Simulation summary

When Fe2SbAsS2 in P21, #4 is calculated with GGA-PBE, the calculated energy band gap is 0.68 eV. We ran vdW-DF-cx on the (11-20) face of IrCu intermetallic in R-3m, #166 (5.3 Å slab) and found that its calculated energy band gap is 0.00 eV.